HSE06-D3(BJ)//r²SCAN+rVV10 gives the reaction GeH3SiH3(g) → GeH3* + SiH3* (dissociative adsorption; the two halves go to opposite ends of two neighbouring dimers) at whichever two nearby dimer atoms give the lowest path (bare Si and bare Si) on bare Si(001)-2×1 surface (2.36 nm² cell) (remark: not checked against measurements) an E_ads before reaction (negative = bound) of -0.91 eV and a reaction energy for the lowest-energy site found, from separated reactants to product of -2.75 eV.
HSE06-D3(BJ)//r²SCAN+rVV10 with a CCSD(T) cluster correction predicts that the etch step (*O)2SiF2 + HF(g) → (*O)SiF3 + *OH (HF breaking the Si-O back bond) on amorphous SiO2 with 4.1 F per nm² (at the Si that starts bonded to F at 1.56, F at 1.58, O at 1.60 and O at 1.61 Å, whose 1.61 Å bond breaks, 1.45 nm² cell) (remark: not checked against measurements; one patch of a glass that a learned potential made; one site of one small amorphous model; the surface is metastable, as it has a lower form) has an adsorption energy E_ads before reaction (negative = exothermic) of -0.21 eV and a relative energy of the product (separated reactants = 0) of -0.31 eV.